Calculated properties

Compound & Case & Functional & Remark & Result \\
\hline
SiO2 film on the Si(001) substrate & Si dangling bond (backed by three Si) (charge -1; 0.5 Å into the Si from the interface; nearest its centre are Si at 0.0 Å, Si at 2.3 Å and Si at 2.4 Å) in a stack & PBEsol on HSE06 geometries & atoms' shifts narrowly missed their lab check; one small model of the interface & defect-induced O 1s BE shift in the initial-state approximation (one atom, 3.6 Å from the defect center) -0.36 eV; average initial-state Si 2p BE shift due to the defect for 2 atoms 3.7 Å from its center -0.42 eV; average initial-state Si 2p BE shift due to the defect for 2 atoms 3.8 Å from its center -0.41 eV; defect-induced O 1s BE shift in the initial-state approximation (one atom, 3.8 Å from the defect center) -0.38 eV; initial-state Si 2p core-level shift (CLS) in binding energy due to the defect for a single atom at 3.9 Å from its centre (lower in value of 2 inequivalent sites there) -0.39 eV; defect-induced initial-state Si 2p binding-energy shift for one atom 3.9 Å from the defect center (higher-valued of 2 site types at that distance) -0.27 eV \\
Hf0.5Zr0.5O2/SiO2 on Si(001) & O vacancy (charge +2; 2.3 Å into the amorphous SiO2 from the SiO2/Hf0.5Zr0.5O2 interface nearest the channel's lower face; nearest its centre are O at 2.6 Å, Si at 2.9 Å and O at 3.0 Å) in a stack & PBEsol on HSE06 geometries & atoms' shifts narrowly missed their lab check; one small model of the interface; includes a wider rearrangement of the stack; atoms move off their sites & defect-induced O 1s BE shift in the initial-state approximation (one atom, 3.4 Å from the defect center) -0.01 eV; initial-state O 1s core-level shift (CLS) in binding energy due to the defect for a single atom at 3.5 Å from its centre (lower in value of 2 inequivalent sites there) -0.79 eV; defect-induced initial-state O 1s binding-energy shift for one atom 3.5 Å from the defect center (higher-valued of 2 site types at that distance) 0.51 eV; defect-induced Si 2p BE shift in the initial-state approximation (one atom, 3.5 Å from the defect center) -0.20 eV; defect-induced Si 2p BE shift in the initial-state approximation (one atom, 3.7 Å from the defect center) -0.12 eV; initial-state O 1s core-level shift (CLS) in binding energy due to the defect for a single atom at 3.7 Å from its centre (lower in value of 2 inequivalent sites there) -0.05 eV \\
amorphous HfO2 film on amorphous InGaZnO4 & Hf on Ga's site with added H (charge +2; 2.3 Å into the amorphous InGaZnO4 from the interface; nearest its centre are O at 1.1 Å, H at 1.4 Å and Hf at 1.4 Å) in a stack & PBEsol on HSE06 geometries & atoms' shifts narrowly missed their lab check; one small model of the interface; includes a wider rearrangement of the stack & defect-induced O 1s BE shift in the initial-state approximation (one atom, 1.1 Å from the defect center) 0.10 eV; defect-induced O 1s BE shift in the initial-state approximation (one atom, 2.1 Å from the defect center) 0.73 eV; defect-induced O 1s BE shift in the initial-state approximation (one atom, 2.2 Å from the defect center) 0.88 eV; defect-induced O 1s BE shift in the initial-state approximation (one atom, 2.3 Å from the defect center) 1.01 eV; defect-induced Zn 2p BE shift in the initial-state approximation (one atom, 2.6 Å from the defect center) 0.45 eV; defect-induced O 1s BE shift in the initial-state approximation (one atom, 2.7 Å from the defect center) 0.62 eV \\
amorphous Al2O3 film on amorphous SiO2 & interstitial H (charge +1; 3.3 Å into the amorphous SiO2 from the interface; nearest its centre are H at 0.0 Å, O at 1.0 Å and Si at 2.3 Å) in a stack & PBEsol on HSE06 geometries & atoms' shifts narrowly missed their lab check; one small model of the interface & defect-induced O 1s BE shift in the initial-state approximation (one atom, 1.0 Å from the defect center) 3.90 eV; initial-state Si 2p core-level shift (CLS) in binding energy due to the defect for a single atom at 2.3 Å from its centre (lower in value of 2 inequivalent sites there) 1.70 eV; defect-induced initial-state Si 2p binding-energy shift for one atom 2.3 Å from the defect center (higher-valued of 2 site types at that distance) 1.76 eV; defect-induced O 1s BE shift in the initial-state approximation (one atom, 2.3 Å from the defect center) 1.42 eV; defect-induced O 1s BE shift in the initial-state approximation (one atom, 2.5 Å from the defect center) 1.23 eV; defect-induced O 1s BE shift in the initial-state approximation (one atom, 3.1 Å from the defect center) 1.23 eV \\
lanthanum-doped HfO2/SiO2 on (001) silicon & O vacancy with added H (charge +1; at the SiO2/HfO2 interface nearest the channel's upper face; nearest its centre are H at 0.0 Å, Si at 1.5 Å and O at 2.5 Å) in a stack & PBEsol on HSE06 geometries & atoms' shifts narrowly missed their lab check; one small model of the interface; includes a wider rearrangement of the stack; atoms move off their sites & defect-induced O 1s BE shift in the initial-state approximation (one atom, 3.2 Å from the defect center) 0.09 eV; initial-state Hf 4f core-level shift (CLS) in binding energy due to the defect for a single atom at 3.3 Å from its centre (lower in value of 2 inequivalent sites there) 0.45 eV; defect-induced initial-state Hf 4f binding-energy shift for one atom 3.3 Å from the defect center (higher-valued of 2 site types at that distance) 0.54 eV; defect-induced La 3d BE shift in the initial-state approximation (one atom, 3.3 Å from the defect center) 0.04 eV; initial-state O 1s core-level shift (CLS) in binding energy due to the defect for a single atom at 3.4 Å from its centre (lower in value of 2 inequivalent sites there) 0.05 eV; defect-induced initial-state O 1s binding-energy shift for one atom 3.4 Å from the defect center (higher-valued of 2 site types at that distance) 0.22 eV \\
amorphous SiO2 on amorphous InGaZnO4 & O vacancy with added F (charge +1; 6.4 Å into the amorphous InGaZnO4 from the interface; nearest its centre are F at 0.0 Å, Ga at 1.9 Å and In at 2.2 Å) in a stack & PBEsol on HSE06 geometries & atoms' shifts narrowly missed their lab check; one small model of the interface & defect-induced O 1s core-level binding energy shift (initial-state approximation, single atom at 2.9 Å from the defect centre, 2nd highest in value of 3 groups there) 0.29 eV; defect-induced chemical shift of the oxygen 1s binding energy (initial state, one atom, highest value among 3 environments at 2.9 Å from the defect centre) 0.38 eV; average initial-state O 1s BE shift due to the defect for 2 atoms 3.1 Å from its center 0.22 eV; defect-induced Ga 2p BE shift in the initial-state approximation (one atom, 3.2 Å from the defect center) 0.16 eV; defect-induced Zn 2p BE shift in the initial-state approximation (one atom, 3.2 Å from the defect center) 0.18 eV; defect-induced O 1s BE shift in the initial-state approximation (one atom, 3.3 Å from the defect center) 0.30 eV \\
amorphous Al2O3 on amorphous InGaZnO4 & Sn on Ga's site with added H (charge +2; 2.0 Å into the amorphous InGaZnO4 from the interface; nearest its centre are O at 1.5 Å, O at 1.7 Å and H at 1.8 Å) in a stack & PBEsol on HSE06 geometries & atoms' shifts narrowly missed their lab check; one small model of the interface; includes a wider rearrangement of the stack & defect-induced initial-state O 1s binding-energy shift for one atom 3.6 Å from the defect center (higher-valued of 2 site types at that distance) 0.78 eV; defect-induced In 3d BE shift in the initial-state approximation (one atom, 4.0 Å from the defect center) 0.73 eV; defect-induced Al 2p BE shift in the initial-state approximation (one atom, 4.4 Å from the defect center) 0.52 eV; defect-induced Zn 2p BE shift in the initial-state approximation (one atom, 4.5 Å from the defect center) 0.29 eV; defect-induced O 1s BE shift in the initial-state approximation (one atom, 4.5 Å from the defect center) 1.12 eV \\
amorphous HfO2 film on amorphous InGaZn4O7 & O vacancy with added 2 H (charge +4; 0.5 Å into the amorphous InGaZn4O7 from the interface; nearest its centre are H at 0.6 Å, O at 1.0 Å and H at 1.5 Å) in a stack & PBEsol on HSE06 geometries & atoms' shifts narrowly missed their lab check; one small model of the interface; includes a wider rearrangement of the stack; an unsure alignment; atoms move off their sites; the passivant doesn't stay bonded at the defect; the defect has rebonded away from its first site & defect-induced O 1s BE shift in the initial-state approximation (one atom, 3.0 Å from the defect center) 0.15 eV; defect-induced Zn 2p BE shift in the initial-state approximation (one atom, 3.0 Å from the defect center) 0.44 eV; defect-induced Hf 4f BE shift in the initial-state approximation (one atom, 3.0 Å from the defect center) 0.55 eV; defect-induced Zn 2p BE shift in the initial-state approximation (one atom, 3.1 Å from the defect center) 0.51 eV; defect-induced O 1s BE shift in the initial-state approximation (one atom, 3.1 Å from the defect center) 0.10 eV; defect-induced O 1s BE shift in the initial-state approximation (one atom, 3.2 Å from the defect center) 0.47 eV \\
amorphous Al2O3 on amorphous InGaZn4O7 & O vacancy with added H (charge +3; 3.7 Å into the amorphous Al2O3 from the interface; nearest its centre are H at 0.0 Å, O at 1.0 Å and O at 1.7 Å) in a stack & PBEsol on HSE06 geometries & atoms' shifts narrowly missed their lab check; one small model of the interface; includes a wider rearrangement of the stack; atoms move off their sites; the passivant doesn't stay bonded at the defect; a lower structure may be missing & initial-state ΔBE of O 1s induced by the defect, mean of 2 atoms at 3.3 Å from the defect's centre, the 2nd most positive of 3 sorts at that distance 0.79 eV; defect-induced chemical shift of the oxygen 1s binding energy (initial state, one atom, highest value among 3 environments at 3.3 Å from the defect centre) 0.95 eV; defect-induced O 1s BE shift in the initial-state approximation (one atom, 3.6 Å from the defect center) 0.54 eV \\
interface model of orthorhombic Hf0.5Zr0.5O2(100) on a-SiO2 & O vacancy (charge -2; 3.0 Å into the orthorhombic Hf0.5Zr0.5O2 from the interface; nearest its centre are Zr at 1.7 Å, Hf at 2.1 Å and Zr at 2.3 Å) in a stack & PBEsol on HSE06 geometries & atoms' shifts narrowly missed their lab check; one small model of the interface; the alloy is an ordered stand-in & defect-induced O 1s BE shift in the initial-state approximation (one atom, 3.4 Å from the defect center) -0.42 eV; defect-induced O 1s BE shift in the initial-state approximation (one atom, 3.5 Å from the defect center) -0.30 eV; defect-induced O 1s BE shift in the initial-state approximation (one atom, 3.6 Å from the defect center) -0.23 eV; defect-induced Zr 3d BE shift in the initial-state approximation (one atom, 3.6 Å from the defect center) -0.38 eV; defect-induced Hf 4f BE shift in the initial-state approximation (one atom, 3.7 Å from the defect center) -0.44 eV \\
Mo(110)/a-Al2O3/Mo(110) stack with 6.2 extra O atoms per nm² & La on Al's site (2.4 Å into the amorphous Al2O3 from the electrode's outer plane; nearest its centre are La at 0.0 Å, O at 2.2 Å and O at 2.3 Å) in a stack & PBEsol on r2SCAN geometries & atoms' shifts narrowly missed their lab check; one small model of the interface; the stack has a lower, rebuilt form & defect-induced O 1s BE shift in the initial-state approximation (one atom, 3.5 Å from the defect center) -0.43 eV \\
orthorhombic Hf0.5Zr0.5O2(100) on amorphous Al2O3 & O vacancy (charge 0; at the interface; nearest its centre are Hf at 2.1 Å, Al at 2.2 Å and Zr at 2.2 Å) in a stack & PBEsol on HSE06 geometries & atoms' shifts narrowly missed their lab check; one small model of the interface; the alloy is an ordered stand-in & defect-induced O 1s BE shift in the initial-state approximation (one atom, 3.2 Å from the defect center) 0.02 eV; average initial-state O 1s BE shift due to the defect for 2 atoms 3.4 Å from its center -0.05 eV; defect-induced O 1s BE shift in the initial-state approximation (one atom, 3.5 Å from the defect center) 0.00 eV \\
SiO2/4H-SiC(11-20) interface & Si on C's site (charge +2; 0.3 Å into the 4H-SiC from the interface; nearest its centre are Si at 0.0 Å, O at 1.6 Å and C at 1.7 Å) in a stack & PBEsol on HSE06 geometries & atoms' shifts narrowly missed their lab check; one small model of the interface; includes a wider rearrangement of the stack; atoms move off their sites & defect-induced O 1s BE shift in the initial-state approximation (one atom, 3.6 Å from the defect center) 0.44 eV; average initial-state Si 2p BE shift due to the defect for 2 atoms 3.6 Å from its center 1.18 eV \\
amorphous Al2O3 film on amorphous In3GaZn2O8 & O vacancy with added 2 H (charge +4; 6.8 Å into the amorphous In3GaZn2O8 from the interface; nearest its centre are O at 1.4 Å, In at 2.0 Å and In at 2.0 Å) in a stack & PBEsol on HSE06 geometries & atoms' shifts narrowly missed their lab check; one small model of the interface; includes a wider rearrangement of the stack; an unsure alignment; the passivant doesn't stay bonded at the defect; the defect has rebonded away from its first site & defect-induced O 1s BE shift in the initial-state approximation (one atom, 3.9 Å from the defect center) 0.46 eV; defect-induced Zn 2p BE shift in the initial-state approximation (one atom, 4.0 Å from the defect center) 0.58 eV; initial-state In 3d core-level shift (CLS) in binding energy due to the defect for a single atom at 4.5 Å from its centre (lower in value of 2 inequivalent sites there) 0.27 eV; defect-induced initial-state In 3d binding-energy shift for one atom 4.5 Å from the defect center (higher-valued of 2 site types at that distance) 0.50 eV; defect-induced O 1s BE shift in the initial-state approximation (one atom, 4.5 Å from the defect center) -0.17 eV; defect-induced In 3d BE shift in the initial-state approximation (one atom, 4.7 Å from the defect center) 0.51 eV \\
monoclinic HfO2(001) on amorphous SiO2 & O vacancy (charge 0; 0.7 Å into the monoclinic HfO2 from the interface; nearest its centre are Hf at 1.7 Å, Hf at 1.7 Å and O at 2.4 Å) in a stack & PBEsol on HSE06 geometries & atoms' shifts narrowly missed their lab check; one small model of the interface & defect-induced initial-state O 1s binding-energy shift for one atom 3.3 Å from the defect center (higher-valued of 2 site types at that distance) -0.01 eV; defect-induced O 1s BE shift in the initial-state approximation (one atom, 3.5 Å from the defect center) -0.26 eV; defect-induced Hf 4f BE shift in the initial-state approximation (one atom, 3.7 Å from the defect center) 0.03 eV \\
HfO2 film on the Si(001) substrate & Si dangling bond (backed by two Si and one O) with added NH2 (charge 0; 0.4 Å into the amorphous HfO2 from the interface; nearest its centre are N at 0.3 Å, H at 1.0 Å and H at 1.1 Å) in a stack & PBEsol on HSE06 geometries & atoms' shifts narrowly missed their lab check; one small model of the interface & defect-induced initial-state O 1s binding-energy shift for one atom 3.2 Å from the defect center (higher-valued of 2 site types at that distance) 0.02 eV; average initial-state O 1s BE shift due to the defect for 2 atoms 3.4 Å from its center 0.01 eV; defect-induced Hf 4f BE shift in the initial-state approximation (one atom, 3.4 Å from the defect center) 0.04 eV; defect-induced O 1s BE shift in the initial-state approximation (one atom, 3.5 Å from the defect center) 0.01 eV; defect-induced Hf 4f BE shift in the initial-state approximation (one atom, 3.6 Å from the defect center) 0.10 eV; defect-induced O 1s BE shift in the initial-state approximation (one atom, 3.7 Å from the defect center) 0.02 eV \\
Al2O3 on GaAs(001) (As-term.) & As dangling bond (backed by two Ga and one Al) (charge -1; 0.7 Å into the GaAs from the interface; nearest its centre are As at 0.0 Å, Ga at 2.4 Å and Ga at 2.4 Å) in a stack & PBEsol on HSE06 geometries & atoms' shifts narrowly missed their lab check; one small model of the interface & defect-induced O 1s BE shift in the initial-state approximation (one atom, 4.0 Å from the defect center) -0.26 eV; initial-state As 3d core-level shift (CLS) in binding energy due to the defect for a single atom at 4.1 Å from its centre (lower in value of 2 inequivalent sites there) -0.25 eV; defect-induced initial-state As 3d binding-energy shift for one atom 4.1 Å from the defect center (higher-valued of 2 site types at that distance) -0.19 eV; defect-induced As 3d BE shift in the initial-state approximation (one atom, 4.3 Å from the defect center) -0.15 eV \\
GeO2 film on the Ge(001) substrate & interstitial H (charge +1; 1.7 Å into the amorphous GeO2 from the interface; nearest its centre are H at 0.0 Å, O at 1.0 Å and O at 1.7 Å) in a stack & PBEsol on HSE06 geometries & atoms' shifts narrowly missed their lab check; one small model of the interface & defect-induced O 1s BE shift in the initial-state approximation (one atom, 1.0 Å from the defect center) 2.13 eV; defect-induced O 1s BE shift in the initial-state approximation (one atom, 1.7 Å from the defect center) 0.86 eV; defect-induced Ge 2p BE shift in the initial-state approximation (one atom, 2.3 Å from the defect center) 1.07 eV; defect-induced Ge 2p BE shift in the initial-state approximation (one atom, 2.5 Å from the defect center) 0.79 eV; defect-induced O 1s BE shift in the initial-state approximation (one atom, 2.7 Å from the defect center) 0.64 eV; defect-induced O 1s BE shift in the initial-state approximation (one atom, 3.0 Å from the defect center) 0.67 eV \\
Al2O3/SiO2/Si(001) & Si dangling bond (backed by two Si and one O) (charge 0; spin moment 1 μB; 0.6 Å into the Si from the Si/SiO2 interface at the channel's upper face; nearest its centre are Si at 0.0 Å, O at 1.6 Å and Si at 2.3 Å) in a stack & PBEsol on HSE06 geometries & atoms' shifts narrowly missed their lab check; one small model of the interface & defect-induced O 1s BE shift in the initial-state approximation (one atom, 3.7 Å from the defect center) 0.02 eV; average initial-state Si 2p BE shift due to the defect for 2 atoms 3.8 Å from its center 0.01 eV; average initial-state Si 2p BE shift due to the defect for 2 atoms 3.9 Å from its center 0.00 eV; defect-induced O 1s BE shift in the initial-state approximation (one atom, 3.9 Å from the defect center) -0.01 eV; defect-induced O 1s BE shift in the initial-state approximation (one atom, 4.1 Å from the defect center) 0.04 eV; average initial-state O 1s BE shift due to the defect for 2 atoms 4.2 Å from its center 0.01 eV \\
amorphous HfO2 film on amorphous InGa3Zn2O8 & O vacancy with added N (charge +5; 0.3 Å into the amorphous HfO2 from the interface; nearest its centre are N at 0.0 Å, O at 1.2 Å and O at 1.3 Å) in a stack & PBEsol on HSE06 geometries & atoms' shifts narrowly missed their lab check; one small model of the interface; includes a wider rearrangement of the stack; atoms move off their sites & defect-induced O 1s BE shift in the initial-state approximation (one atom, 1.2 Å from the defect center) 4.02 eV; defect-induced O 1s BE shift in the initial-state approximation (one atom, 1.3 Å from the defect center) 3.35 eV; defect-induced Hf 4f BE shift in the initial-state approximation (one atom, 2.3 Å from the defect center) 0.56 eV; initial-state O 1s BE shift due to the defect for the atom with the 3rd highest of 3 distinct values 2.8 Å from its center 0.12 eV; defect-induced O 1s core-level binding energy shift (initial-state approximation, single atom at 2.8 Å from the defect centre, 2nd highest in value of 3 groups there) 0.55 eV; defect-induced chemical shift of the oxygen 1s binding energy (initial state, one atom, highest value among 3 environments at 2.8 Å from the defect centre) 0.88 eV \\